DFT results

- HgTi (P4/nmm): DFT-PBE net magnetization 0.00 μB/atom